Simulation summary

crystal & symmetry & system & theory & remark & result \\
\hline
MoRe2B & Cmcm & - & r²SCAN & - & theoretical E_gap 0.0 eV \\
UPdMgO6 & P312, no. 149 & (0001) surface & r²SCAN & may be polar & surface energy per unit area 1.2 J m⁻² \\